Simulation summary

crystal & symmetry & method & volume [Å³ per atom] \\
\hline
CsKCl2 & Cmcm, orthorhombic & PBEsol & 34.6 \\
InGaBAlP4 & Pm, monoclinic & GFN1-xTB (tight binding) & 20.1 \\